DFT results

trigonal Y3Bi2Se (P-3m1, no. 164)
functional: r2SCAN+rVV10
volume-normalized absorption cross section of a small nanosphere in water (400–700 nm): 13 μm²/μm³
volume-normalized absorption cross section of a small nanosphere in water (700–1350 nm): 8.2 μm²/μm³

hexagonal BaPd2Si (P63/mmc, no. 194)
functional: r²SCAN
volume-normalized absorption cross section of a small nanosphere in water (400–700 nm): 33 μm²/μm³
volume-normalized absorption cross section of a small nanosphere in water (700–1350 nm): 4.2 μm²/μm³

rhombohedral Zr2Pt3Au3 (R32, no. 155)
functional: r²SCAN
volume-normalized absorption cross section of a small nanosphere in water (400–700 nm): 11 μm²/μm³
volume-normalized absorption cross section of a small nanosphere in water (700–1350 nm): 4.8 μm²/μm³

Pd7Cu4Ag (C2/m)
functional: r²SCAN
volume-normalized absorption cross section of a small nanosphere in water (400–700 nm): 19 μm²/μm³
volume-normalized absorption cross section of a small nanosphere in water (700–1350 nm): 3.9 μm²/μm³

tetragonal Sc3Pd4Al (I4/mmm, no. 139)
functional: r²SCAN
volume-normalized absorption cross section of a small nanosphere in water (400–700 nm): 30 μm²/μm³
volume-normalized absorption cross section of a small nanosphere in water (700–1350 nm): 4.7 μm²/μm³

Zr3Al (I4/mmm)
functional: r²SCAN
volume-normalized absorption cross section of a small nanosphere in water (400–700 nm): 13 μm²/μm³
volume-normalized absorption cross section of a small nanosphere in water (700–1350 nm): 4.4 μm²/μm³

orthorhombic MgIn4Ga (Pmmm, no. 47)
functional: r²SCAN
volume-normalized absorption cross section of a small nanosphere in water (400–700 nm): 4.8 μm²/μm³
volume-normalized absorption cross section of a small nanosphere in water (700–1350 nm): 1.3 μm²/μm³

orthorhombic MgPdAuGa (Pmmm, no. 47)
functional: r²SCAN
volume-normalized absorption cross section of a small nanosphere in water (400–700 nm): 24 μm²/μm³
volume-normalized absorption cross section of a small nanosphere in water (700–1350 nm): 3.4 μm²/μm³